First-principles data

zirconium titanium tin selenide Zr$_2$TiSn$_2$Se$_{10}$ (P3m1, trigonal), Ti$_\text{Zr}^{×}$ (site 2 of 2), 45-atom supercell, elemental reference states / r2SCAN+D3(BJ) / defect formation energy 1.01 eV